Relaxed structures from a DFT study of a regular O atom near the interface of HfO2 on Si(001)

They can include metastable forms and reference structures, such as a clean host or a free molecule. Learned potentials proposed many of the starting structures, and made any amorphous part.

A reaction's end (H5Hf39O90Si104, charge +1), relaxed in r2SCAN:
238
Lattice="10.8885 0 0 0 10.8885 0 -0.3885 -0.5417 31.6355" pbc="T T T"
O 1.316 9.345 0.162
O 1.184 4.136 0.251
Si 7.62 8.368 0.366
Si 0.146 10.475 0.406
Si 5.337 10.689 0.44
Si 2.408 3.07 0.508
Si 10.869 5.181 0.643
Si 7.43 3.166 0.715
Si 5.817 4.965 0.71
Si 2.376 8.208 0.68
Si 1.237 1.308 1.659
Si 9.31 9.461 1.68
Si 6.527 1.322 1.827
Si 9.296 4.009 1.9
Si 3.966 4.092 1.911
Si 6.688 6.78 1.883
Si 3.912 9.477 1.883
Si 1.134 6.732 1.965
Si 8.001 -0.037 3.097
Si 10.72 2.589 3.123
Si 2.538 0.003 3.166
Si 5.273 8.102 3.22
Si 10.614 8.135 3.188
Si 5.206 2.642 3.266
Si 2.58 5.425 3.262
Si 8.044 5.451 3.277
Si 9.35 1.287 4.521
Si 1.181 3.997 4.513
Si 1.143 9.506 4.506
Si 6.654 9.497 4.513
Si 3.866 1.297 4.614
Si 6.619 4.043 4.557
Si 3.904 6.783 4.614
Si 9.373 6.783 4.639
Si 5.281 -0.064 5.904
Si 10.687 -0.055 5.911
Si 2.514 2.676 5.935
Si 7.997 2.667 5.888
Si 5.261 5.393 5.939
Si 10.749 5.378 5.912
Si 2.507 8.149 5.905
Si 7.974 8.147 5.926
Si 1.155 1.311 7.275
Si 6.634 1.305 7.27
Si 3.889 4.031 7.296
Si 9.36 4.029 7.251
Si 1.192 6.752 7.289
Si 6.624 6.773 7.274
Si 3.9 9.479 7.259
Si 9.334 9.484 7.295
Si 2.543 -0.044 8.604
Si 5.266 2.659 8.633
Si 10.701 2.679 8.633
Si 8.004 5.405 8.596
Si 5.244 8.111 8.628
Si 10.692 8.108 8.634
Si 7.976 -0.051 8.665
Si 2.545 5.395 8.67
Si 6.647 4.051 9.948
Si 3.886 1.296 9.994
Si 9.354 1.326 10
Si 1.168 4.02 10.022
Si 9.34 6.739 10.002
Si 3.923 6.751 10.02
Si 1.189 9.481 9.956
Si 6.585 9.464 10.012
Si -0.138 -0.032 11.325
Si 8.002 2.723 11.324
Si 5.294 5.358 11.35
Si 2.532 8.128 11.325
Si 5.215 -0.064 11.38
Si 2.538 2.647 11.375
Si 10.706 5.396 11.382
Si 7.933 8.064 11.352
Si 6.589 1.395 12.626
Si 9.345 9.474 12.579
Si 3.93 3.998 12.707
Si 1.232 6.751 12.701
Si 1.197 1.293 12.78
Si 9.347 4.043 12.761
Si 6.606 6.686 12.779
Si 3.825 9.46 12.759
Si 8.007 0.029 13.829
Si 10.685 8.129 13.943
Si -0.112 2.733 14.114
Si 5.258 2.652 14.119
Si 2.635 5.388 14.062
Si 5.141 8.018 14.065
Si 2.518 -0.065 14.217
Si 7.976 5.328 14.197
Si 6.582 9.544 15.036
Si 9.3 1.351 15.294
Si 9.498 6.712 15.382
Si 1.312 4.07 15.482
Si 1.086 9.371 15.469
Si 3.965 1.268 15.579
Si 6.572 3.967 15.601
Si 3.9 6.679 15.618
Si 7.963 8.188 16.235
Si 10.358 -0.236 16.611
Si 5.554 -0.09 16.738
Si 0.351 5.823 16.723
Si 1.985 7.578 16.682
Si 7.709 2.259 16.771
Si 2.88 2.924 16.876
O 8.889 9.642 17.029
Si 5.112 5.148 17.082
H 8.161 10.309 17.076
O 6.88 7.498 17.175
O 6.791 0.925 17.254
O 3.994 3.976 17.572
H 8.351 2.798 17.994
O 5.065 9.837 17.99
H 2.194 7.993 18.088
O 10.518 0.269 18.157
O 2.263 2.293 18.245
O -0.005 5.352 18.219
O 5.692 5.707 18.511
Hf 5.982 7.897 18.935
O 7.743 8.852 19.259
Hf 0.998 1.357 19.499
O 3.972 7.911 19.609
Hf 9.156 10.2 19.638
O 1.776 10.299 19.614
O 10.563 2.801 19.799
O 8.579 6.074 19.803
Hf 3.777 10.008 19.797
O 8.041 0.987 19.917
O 4.321 1.097 19.894
O 5.957 3.03 20.011
Hf 10.133 4.818 19.974
Hf 3.897 3.211 20.208
O 10.226 8.641 20.34
O 2.461 4.611 20.472
Hf 6.838 4.926 20.456
O 8.518 3.772 20.721
O 6.496 7.052 20.653
O 5.633 9.824 20.742
Hf 6.209 1.058 20.794
O 10.553 0.386 20.873
O 2.098 2.009 21.071
O 4.814 5.045 21.052
Hf 3.357 6.606 21.131
Hf 8.345 7.775 21.106
Hf 9.229 2.015 21.442
Hf 0.927 9.562 21.52
O 0.326 5.304 21.555
O 1.599 7.634 21.603
O 8.291 9.861 21.573
O 3.076 10.035 21.723
O 7.319 1.98 22.24
O 4.038 2.921 22.227
Hf 1.66 3.857 22.31
O 9.148 6.439 22.443
O 4.45 7.616 22.373
O 6.899 4.966 22.514
O -0.209 2.878 22.582
O 5.212 0.572 22.683
Hf 3.181 0.92 22.792
Hf 5.541 9.162 22.83
O 3.034 5.451 22.94
Hf 0.199 6.805 23.018
O 10.414 8.794 23.017
O 7.34 8.082 23.052
O 1.17 -0.127 23.236
Hf 5.005 4.565 23.242
O 9.266 0.822 23.415
Hf 8.7 9.779 23.626
O 2.06 2.347 23.718
Hf 7.843 6.066 24.018
Hf 0.231 1.537 24.114
Hf 6.801 1.498 24.142
O 0.875 5.083 24.081
O 6.805 10.364 24.187
O 5.877 3.225 24.433
O 1.702 7.766 24.364
O 5.744 6.044 24.523
O 3.301 -0.174 24.567
O 9.951 6.693 24.846
O 4.957 8.696 24.806
Hf 2.625 6.028 24.984
O 3.682 4.3 25.11
O 8.524 4.485 25.225
Hf 1.633 9.613 25.281
O 0.258 2.918 25.561
O 5.234 1.295 25.707
O 7.658 7.189 25.749
O 8.894 9.684 25.665
O 0.715 0.444 25.805
O 8.02 1.553 25.786
Hf 10.52 4.865 25.789
Hf 4.672 10.31 26.045
Hf 5.689 7.31 26.105
Hf 4.445 3.029 26.382
O 3.681 6.899 26.496
O 1.42 5.724 26.577
Hf 9.421 7.847 26.552
O 0.352 8.755 26.74
Hf 7.827 3.327 26.895
O 5.975 4.237 26.894
O 2.97 9.543 26.858
O 6.233 9.266 27.045
Hf 8.022 -0.095 27.302
O 2.55 2.725 27.329
Hf 0.499 1.876 27.376
O 9.799 3.451 27.375
O 9.88 6.058 27.513
O 9.821 0.557 27.878
O 4.453 0.344 28.027
O 7.095 1.731 28.037
Hf 2.383 6.75 28.15
O 6.167 6.78 28.084
O 8.888 8.958 28.198
O 1.423 0.274 28.587
O 3.713 5.341 28.671
Hf -0.082 9.773 28.704
O 4.766 2.991 28.752
O 7.836 4.358 28.761
Hf 5.879 4.936 28.886
Hf 3.09 9.983 28.936
Hf 10.144 4.702 29.029
O 1.614 8.516 29.047
O 0.572 3.043 29.083
Hf 2.553 3.665 29.135
O 6.92 -0.413 29.209
O 1.239 5.435 29.192
O 4.339 8.424 29.181
Hf 6.34 8.516 29.186
Hf 5.651 1.206 29.315
O 7.463 7.359 30.466
O 10.19 10.253 30.529
O 4.378 -0.063 30.661
O 2.799 2.45 30.714
O 5.354 4.877 30.793
H 7.243 2.284 30.865
O 9.782 5.153 30.918
H 2.644 6.999 31.156
O 6.056 9.001 31.557

A reaction's end (H5Hf39O90Si104, charge +1), relaxed in HSE06:
238
Lattice="10.8885 0 0 0 10.8885 0 -0.3885 -0.5417 31.6355" pbc="T T T"
O 1.324 9.351 0.187
O 1.179 4.134 0.304
Si 7.628 8.388 0.398
Si 0.159 10.484 0.412
Si 5.354 10.709 0.441
Si 2.403 3.075 0.555
Si 5.827 4.972 0.737
Si 10.866 5.186 0.663
Si 2.382 8.222 0.714
Si 7.437 3.181 0.766
Si 1.23 1.316 1.69
Si 9.318 9.483 1.701
Si 6.523 1.336 1.858
Si 9.297 4.031 1.938
Si 3.969 4.108 1.938
Si 6.686 6.798 1.905
Si 3.919 9.506 1.895
Si 1.129 6.745 1.984
Si 8.004 -0.019 3.116
Si 2.541 0.019 3.187
Si 10.719 2.604 3.151
Si 5.272 8.125 3.236
Si 10.613 8.152 3.207
Si 5.205 2.658 3.291
Si 2.579 5.442 3.281
Si 8.041 5.474 3.301
Si 9.344 1.306 4.543
Si 1.181 4.015 4.533
Si 1.144 9.522 4.522
Si 6.655 9.518 4.53
Si 3.862 1.318 4.636
Si 6.617 4.064 4.574
Si 3.9 6.807 4.628
Si 9.37 6.806 4.662
Si 5.279 -0.043 5.919
Si 10.685 -0.037 5.922
Si 7.992 2.689 5.903
Si 5.256 5.416 5.95
Si 10.747 5.398 5.928
Si 2.504 8.169 5.92
Si 7.972 8.171 5.946
Si 2.512 2.696 5.956
Si 1.146 1.332 7.285
Si 6.628 1.331 7.283
Si 3.888 4.057 7.309
Si 9.354 4.05 7.263
Si 1.19 6.772 7.304
Si 6.615 6.799 7.284
Si 3.893 9.502 7.27
Si 9.337 9.505 7.312
Si 2.529 -0.024 8.61
Si 5.261 2.687 8.647
Si 10.695 2.7 8.642
Si 7.998 5.433 8.597
Si 5.233 8.135 8.638
Si 7.975 -0.025 8.669
Si 2.543 5.418 8.682
Si 10.694 8.127 8.652
Si 3.866 1.323 9.988
Si 9.349 1.347 10.009
Si 1.162 4.043 10.026
Si 6.645 4.088 9.954
Si 3.916 6.777 10.035
Si 9.337 6.753 10.009
Si 1.19 9.501 9.977
Si 6.583 9.491 10.006
Si 10.739 -0.016 11.337
Si 8.007 2.765 11.319
Si 7.928 8.088 11.34
Si 5.206 -0.033 11.355
Si 2.523 2.67 11.377
Si 5.292 5.393 11.362
Si 10.7 5.41 11.391
Si 2.528 8.147 11.354
Si 6.542 1.465 12.579
Si 9.317 9.493 12.584
Si 3.909 4.038 12.698
Si 1.198 6.777 12.722
Si 1.179 1.318 12.782
Si 9.352 4.058 12.783
Si 6.62 6.724 12.784
Si 3.849 9.496 12.758
Si 7.952 0.093 13.757
Si 10.648 8.152 13.979
Si 5.247 2.708 14.102
Si 2.614 5.411 14.064
Si 5.16 8.046 14.086
Si 2.523 -0.039 14.183
Si -0.141 2.715 14.154
Si 7.973 5.355 14.198
Si 6.535 9.661 15.031
H 7.881 8.837 15.194
Si 9.225 1.309 15.29
Si 9.534 6.645 15.424
Si 1.112 9.403 15.431
Si 3.974 1.289 15.529
Si 1.338 4.047 15.49
Si 6.575 4.008 15.586
Si 3.896 6.7 15.604
Si 1.985 7.598 16.649
Si 8.282 8.171 16.598
Si 10.33 10.599 16.554
Si 0.404 5.793 16.734
Si 5.544 -0.005 16.771
Si 7.678 2.292 16.768
Si 2.934 2.942 16.875
Si 5.133 5.207 17.07
O 6.846 7.858 17.165
O 9.163 9.474 17.176
O 6.646 1.097 17.308
O 4.034 4.019 17.543
O 10.562 0.399 18.025
H 8.37 2.839 17.958
H 2.195 8.025 18.048
O 4.975 9.912 17.953
O 2.333 2.301 18.243
O 0.004 5.38 18.233
O 5.754 5.819 18.454
Hf 5.96 8.006 19.036
O 7.757 8.913 19.343
Hf 9.22 10.24 19.34
Hf 1.002 1.401 19.464
O 1.678 10.305 19.535
O 3.918 7.907 19.575
Hf 3.68 10.016 19.724
O 10.566 2.828 19.782
O 8.579 6.124 19.818
O 8.075 0.898 19.89
O 4.333 1.075 19.933
O 5.983 3.018 20.043
Hf 10.12 4.844 19.986
Hf 3.947 3.183 20.241
O 10.122 8.745 20.308
O 2.494 4.57 20.496
Hf 6.849 4.948 20.473
O 5.527 9.733 20.588
O 8.519 3.772 20.689
O 6.528 7.116 20.721
O 10.49 0.377 20.776
Hf 6.24 0.922 20.782
O 4.828 5.064 21.043
O 2.096 1.987 21.056
Hf 3.347 6.624 21.15
Hf 8.393 7.841 21.17
Hf 9.22 2 21.403
O 0.359 5.278 21.55
Hf 0.864 9.577 21.482
O 1.535 7.648 21.576
O 2.957 10.071 21.631
O 7.692 9.85 21.84
O 7.32 1.924 22.205
O 4.052 2.888 22.251
Hf 1.672 3.821 22.301
O 4.442 7.682 22.321
O 9.154 6.354 22.406
O 6.909 4.94 22.506
O 5.243 0.455 22.63
O -0.209 2.828 22.559
Hf 3.196 0.859 22.76
Hf 5.728 9.114 22.752
O 3.055 5.454 22.936
O 10.225 8.74 22.859
Hf 0.176 6.771 23.007
O 1.103 -0.221 23.249
Hf 5.024 4.543 23.241
O 7.438 7.96 23.236
O 9.258 0.766 23.388
O 2.051 2.268 23.68
Hf 8.646 9.757 23.712
Hf 7.863 6.011 24.031
Hf 0.226 1.49 24.097
Hf 6.79 1.489 24.124
O 0.887 5.052 24.067
O 1.65 7.739 24.346
O 5.949 3.235 24.418
O 6.72 10.355 24.375
O 3.316 -0.247 24.503
O 5.765 5.996 24.521
O 9.948 6.652 24.837
O 5.007 8.604 24.755
Hf 2.63 6.01 24.963
O 3.685 4.267 25.09
O 8.568 4.42 25.231
Hf 1.669 9.583 25.28
O 0.273 2.867 25.55
O 5.163 1.314 25.619
O 8.882 9.615 25.702
O 0.745 0.41 25.791
O 8.008 1.517 25.77
Hf 10.54 4.809 25.782
O 7.68 7.054 25.84
Hf 4.781 10.264 25.919
Hf 5.708 7.262 26.106
Hf 4.42 3.006 26.389
O 3.687 6.85 26.488
O 1.437 5.682 26.558
Hf 9.438 7.778 26.577
O 0.366 8.724 26.732
O 3.061 9.502 26.795
Hf 7.839 3.287 26.884
O 5.975 4.172 26.912
O 6.244 9.193 27.05
Hf 8.045 -0.14 27.326
O 2.554 2.696 27.342
Hf 0.519 1.831 27.369
O 9.818 3.398 27.371
O 9.923 5.998 27.516
O 9.853 0.503 27.867
O 4.523 0.302 27.961
O 7.138 1.687 28.038
Hf 2.384 6.677 28.135
O 6.147 6.727 28.117
O 8.933 8.91 28.213
O 1.46 0.224 28.557
O 3.718 5.281 28.672
Hf -0.045 9.731 28.705
O 4.769 2.938 28.781
O 7.855 4.318 28.752
Hf 3.141 9.937 28.832
Hf 5.885 4.88 28.898
Hf 10.145 4.638 29.033
O 1.659 8.469 29.003
O 0.578 2.986 29.088
O 6.956 -0.462 29.192
Hf 2.552 3.618 29.161
O 1.25 5.371 29.19
O 4.375 8.417 29.227
Hf 6.359 8.471 29.187
Hf 5.67 1.153 29.287
O 7.476 7.366 30.509
O 10.231 10.249 30.528
O 4.436 -0.047 30.65
O 2.783 2.444 30.764
O 5.377 4.847 30.812
H 7.263 2.298 30.923
O 9.798 5.12 30.92
H 2.648 7.004 31.197
O 6.077 9.019 31.601

A reaction's end (H5Hf39O90Si104, charge +1), relaxed in HSE06:
238
Lattice="10.8885 0 0 0 10.8885 0 -0.3885 -0.5417 31.6355" pbc="T T T"
O 1.315 9.352 0.192
O 1.172 4.129 0.286
Si 7.614 8.38 0.386
Si 0.146 10.481 0.418
Si 2.401 3.074 0.531
Si 5.335 10.696 0.457
Si 5.817 4.966 0.731
Si 10.864 5.182 0.658
Si 2.37 8.216 0.712
Si 7.423 3.171 0.755
Si 1.231 1.312 1.678
Si 9.306 9.47 1.694
Si 6.519 1.324 1.854
Si 9.291 4.018 1.921
Si 3.961 4.096 1.928
Si 6.682 6.787 1.898
Si 3.908 9.487 1.903
Si 1.125 6.733 1.982
Si 7.998 -0.034 3.113
Si 10.714 2.593 3.137
Si 2.531 0.009 3.182
Si 5.267 8.106 3.233
Si 10.604 8.139 3.2
Si 5.197 2.645 3.282
Si 2.574 5.428 3.275
Si 8.036 5.458 3.289
Si 9.344 1.291 4.532
Si 1.176 3.999 4.522
Si 1.137 9.508 4.514
Si 6.65 9.499 4.522
Si 3.859 1.301 4.628
Si 6.613 4.047 4.564
Si 3.898 6.787 4.624
Si 9.366 6.787 4.651
Si 5.275 -0.063 5.91
Si 10.681 -0.054 5.916
Si 2.506 2.678 5.944
Si 7.989 2.67 5.893
Si 5.253 5.394 5.944
Si 10.743 5.379 5.916
Si 7.966 8.149 5.934
Si 2.499 8.151 5.91
Si 1.148 1.311 7.277
Si 6.628 1.306 7.271
Si 3.883 4.032 7.299
Si 9.353 4.03 7.252
Si 1.186 6.752 7.292
Si 6.616 6.773 7.276
Si 3.894 9.478 7.26
Si 9.327 9.485 7.298
Si 2.536 -0.045 8.601
Si 5.258 2.657 8.631
Si 10.693 2.678 8.63
Si 7.997 5.404 8.592
Si 5.236 8.11 8.626
Si 10.684 8.107 8.632
Si 7.969 -0.051 8.663
Si 2.538 5.394 8.668
Si 6.641 4.049 9.941
Si 1.182 9.479 9.949
Si 3.88 1.292 9.987
Si 9.348 1.324 9.995
Si 1.161 4.018 10.015
Si 3.917 6.749 10.014
Si 9.333 6.736 9.996
Si 6.577 9.463 10.005
Si 10.743 -0.035 11.316
Si 7.995 2.72 11.313
Si 5.287 5.354 11.339
Si 2.525 8.126 11.312
Si 7.924 8.061 11.34
Si 5.208 -0.068 11.372
Si 2.53 2.641 11.362
Si 10.697 5.391 11.371
Si 6.584 1.391 12.612
Si 9.336 9.468 12.564
Si 3.922 3.991 12.689
Si 9.339 4.037 12.748
Si 1.225 6.747 12.683
Si 3.816 9.455 12.745
Si 1.191 1.288 12.767
Si 6.6 6.682 12.765
Si 8 0.022 13.812
Si 10.679 8.123 13.922
Si 2.624 5.381 14.037
Si 5.131 8.011 14.045
Si 5.251 2.647 14.098
Si -0.119 2.727 14.097
Si 2.511 -0.071 14.2
Si 7.967 5.322 14.178
Si 6.571 9.538 15.016
Si 9.296 1.341 15.274
Si 9.494 6.705 15.355
Si 1.078 9.363 15.446
Si 1.305 4.067 15.458
Si 3.962 1.262 15.553
Si 6.561 3.963 15.578
Si 3.888 6.666 15.587
Si 7.96 8.184 16.207
Si 10.35 -0.248 16.598
Si 1.977 7.565 16.65
Si 5.55 -0.094 16.72
Si 7.701 2.253 16.735
Si 0.34 5.814 16.701
Si 2.872 2.916 16.844
O 8.881 9.634 16.989
H 8.157 10.3 17.029
Si 5.096 5.141 17.059
O 6.787 0.922 17.216
O 6.888 7.504 17.161
O 3.982 3.966 17.538
H 8.34 2.787 17.961
O 5.067 9.847 17.983
O 10.512 0.246 18.145
H 2.209 7.98 18.051
O 2.235 2.268 18.19
O -0.026 5.347 18.194
O 5.67 5.711 18.482
Hf 5.988 7.887 18.918
O 7.75 8.845 19.258
Hf 1.004 1.356 19.484
O 3.983 7.925 19.608
Hf 9.156 10.2 19.643
O 1.788 10.308 19.611
O 10.568 2.799 19.797
O 8.585 6.066 19.816
Hf 3.791 10.019 19.8
O 8.044 0.986 19.93
O 4.332 1.11 19.904
O 5.963 3.037 20.034
Hf 10.14 4.813 19.964
Hf 3.91 3.223 20.233
O 10.229 8.645 20.343
O 2.477 4.626 20.479
Hf 6.849 4.924 20.475
O 6.502 7.044 20.635
O 8.531 3.771 20.723
Hf 6.214 1.064 20.809
O 5.639 9.844 20.755
O 10.562 0.387 20.859
O 2.109 2.028 21.052
O 4.824 5.05 21.065
Hf 3.367 6.615 21.136
Hf 8.348 7.772 21.101
Hf 9.24 2.014 21.441
O 0.328 5.305 21.55
Hf 0.931 9.564 21.515
O 1.604 7.638 21.604
O 8.306 9.854 21.572
O 3.075 10.046 21.717
O 4.035 2.933 22.239
O 7.333 1.973 22.254
Hf 1.664 3.865 22.309
O 4.458 7.626 22.374
O 6.907 4.965 22.526
O 9.155 6.451 22.45
O -0.198 2.878 22.578
O 5.211 0.583 22.694
Hf 3.179 0.92 22.793
Hf 5.549 9.166 22.838
O 3.042 5.464 22.943
Hf 0.204 6.81 23.017
O 7.347 8.085 23.048
O 10.43 8.8 23.02
O 1.182 -0.118 23.232
Hf 5.007 4.577 23.253
O 9.292 0.816 23.409
Hf 8.711 9.781 23.621
O 2.063 2.35 23.709
Hf 7.853 6.068 24.027
Hf 0.241 1.543 24.112
Hf 6.787 1.499 24.149
O 0.883 5.092 24.082
O 6.82 10.37 24.17
O 5.858 3.222 24.445
O 1.702 7.769 24.369
O 5.762 6.046 24.53
O 3.308 -0.181 24.567
O 9.954 6.689 24.849
O 4.978 8.699 24.816
Hf 2.624 6.037 24.986
O 3.69 4.316 25.109
O 8.534 4.486 25.239
Hf 1.637 9.618 25.281
O 0.264 2.918 25.565
O 5.231 1.29 25.717
O 8.891 9.676 25.663
O 0.727 0.451 25.8
O 8.01 1.55 25.788
Hf 10.528 4.865 25.794
O 7.667 7.186 25.757
Hf 5.702 7.309 26.117
Hf 4.672 10.305 26.053
Hf 4.453 3.037 26.371
O 3.688 6.901 26.498
O 1.43 5.731 26.581
Hf 9.433 7.847 26.551
O 0.353 8.769 26.738
Hf 7.841 3.322 26.909
O 5.985 4.218 26.911
O 2.972 9.548 26.859
O 6.231 9.253 27.055
Hf 8.037 -0.102 27.307
O 2.567 2.725 27.333
Hf 0.514 1.875 27.376
O 9.815 3.455 27.38
O 9.897 6.057 27.516
O 9.836 0.555 27.875
O 4.468 0.325 28.038
O 7.119 1.719 28.051
O 6.169 6.771 28.099
Hf 2.401 6.742 28.155
O 8.908 8.963 28.194
O 1.432 0.27 28.59
O 3.727 5.327 28.673
Hf -0.073 9.774 28.708
O 4.778 2.976 28.771
O 7.846 4.351 28.763
Hf 5.885 4.92 28.901
Hf 3.094 9.979 28.936
Hf 10.164 4.701 29.033
O 1.621 8.511 29.041
O 0.589 3.044 29.078
Hf 2.567 3.657 29.144
O 6.93 -0.427 29.208
O 1.261 5.426 29.197
O 4.335 8.417 29.188
Hf 6.332 8.51 29.195
Hf 5.668 1.192 29.317
O 7.455 7.375 30.488
O 10.208 10.252 30.538
O 4.392 -0.062 30.671
O 2.786 2.46 30.738
O 5.368 4.858 30.81
H 7.237 2.287 30.906
O 9.797 5.144 30.922
H 2.637 7.008 31.189
O 6.053 9.008 31.584
